We ran PBEsol with the coupling to phonons on B2 MgAg [No. 221] and found that its γ is 1.63 mJ/(mol K²).